Calculated properties

When Hg₆Te₅Se (#6) is calculated with Stillinger-Weber (force field), the V/N is 32.7 Å³/atom. We ran BEEF-vdW on a phosphorus atom occupying a nitrogen lattice site (next to 6 Nb) in ZrNb₃N₄ (#187) (1 in every 16 substituted) (remark: doubtful: it includes the strain energy of another functional's geometry) and found that its ΔE_sub is 2.85 eV. We ran PBEsol on the (001) face of Ir₈Al (#139) (slab thickness = 5.8 Å) and found that its E_surf is 3.07 J/m2. We ran PBEsol on ordered PuAs₀.₂₅P₀.₇₅ (#221) and found that its mixing energy relative to PuAs and PuP in the Fm3̄m structure is 12.37 meV per atom, its Poisson's ratio (Voigt–Reuss–Hill average) is 0.241, its polycrystalline P-wave velocity is 3.889 km/s, its polycrystalline transverse sound velocity is 2.273 km/s and its Debye temperature Θ_D from the average sound velocity is 266.9 K.